[r2SCAN meta-GGA] Ca₂PdAu₃Al₂ [P3m1, No. 156]: density ρ = 8.398 g/cm³, average nearest-neighbour interatomic distance = 2.741 angstrom, length of lattice vector a = 4.424 angstrom, lattice parameter c = 9.701 angstrom, ⟨d⟩ from the Al site to its 6 NNs = 2.643 angstrom
[r2SCAN meta-GGA] MgCd2S2Se [I4mm]: density ρ = 5.289 g/cm³, average nearest-neighbour interatomic distance = 2.657 angstrom, length of lattice vector a = 3.873 angstrom, lattice parameter c = 16.41 angstrom, ⟨d⟩ from the Cd site to its 6 NNs = 2.748 angstrom
[r2SCAN meta-GGA] Sr₆TaO₈ [Fm3̄m, No. 225], (001) plane strained biaxially by -3%: density ρ = 5.452 g/cm³, average nearest-neighbour interatomic distance = 2.266 angstrom, d_min(O–first shell) = 2.013 angstrom, largest O–ligand distance in the first coordination shell = 2.598 angstrom, strain perpendicular to the (001) plane = 1.896 %
[r2SCAN+D3(BJ)] TiSHCl [R3m, No. 160]: density ρ = 3.320 g/cm³, average nearest-neighbour interatomic distance = 2.183 angstrom, length of lattice vector a = 3.261 angstrom, lattice parameter c = 18.96 angstrom, ⟨d⟩ from the Ti site to its 3 NNs = 1.883 angstrom
[DFT (PBEsol)] Pd₃Pt₂Ni₃ [R3m, No. 160]: density ρ = 13.78 g/cm³, average nearest-neighbour interatomic distance = 2.595 angstrom, length of lattice vector a = 2.690 angstrom, lattice parameter c = 51.12 angstrom, ⟨d⟩ from the Pd site to its 12 NNs = 2.685 angstrom
[HSE06 hybrid DFT] Cu₂BiScSe₄ [Pmm2, No. 25]: density ρ = 5.487 g/cm³, average nearest-neighbour interatomic distance = 2.525 angstrom
[r2SCAN meta-GGA] Y₅CoPd₄ [P4/mmm, No. 123]: density ρ = 7.324 g/cm³, average nearest-neighbour interatomic distance = 3.000 angstrom, length of lattice vector a = 3.476 angstrom, lattice parameter c = 17.44 angstrom, average distance from the Pd site to its first coordination shell = 3.149 angstrom
[r2SCAN meta-GGA] cubic BaFeO3 [Pm-3m], +1.2% uniaxial strain along [001]: density ρ = 6.515 g/cm³, average nearest-neighbour interatomic distance = 2.132 angstrom, d_min(O–first shell) = 1.963 angstrom, largest O–ligand distance in the first coordination shell = 1.994 angstrom, average lateral strain = -0.387 %; vs experiment: unstrained BaFeO3 (perovskite type): density = 6.303 g/cm³ (X-ray cell volume)
[r2SCAN meta-GGA] Ta₅Sb [P6̄2m, No. 189]: density ρ = 15.22 g/cm³, average nearest-neighbour interatomic distance = 2.924 angstrom, length of lattice vector a = 5.085 angstrom, lattice parameter c = 4.999 angstrom, shortest interatomic distance involving Ta = 2.912 angstrom
[r2SCAN meta-GGA] Sc₄BiSe₃ [I4/mmm, No. 139]: density ρ = 5.851 g/cm³, average nearest-neighbour interatomic distance = 2.748 angstrom, length of lattice vector a = 5.630 angstrom, lattice parameter c = 11.21 angstrom, ⟨d⟩ from the Bi site to its 6 NNs = 2.859 angstrom
[DFT (PBEsol)] ordered Mg₀.₄Cd₀.₂Zn₀.₄Se [I4̄m2, No. 119]: density ρ = 4.557 g/cm³, average nearest-neighbour interatomic distance = 2.517 angstrom, length of lattice vector a = 4.126 angstrom, lattice parameter c = 29.40 angstrom, ⟨d⟩ from the Se site to its 4 NNs = 2.534 angstrom
[r2SCAN+D3(BJ)] InSbTe3 [P3m1]: density ρ = 6.374 g/cm³, average nearest-neighbour interatomic distance = 2.970 angstrom, length of lattice vector a = 4.264 angstrom, lattice parameter c = 10.25 angstrom, average distance from the Te site to its first coordination shell = 3.038 angstrom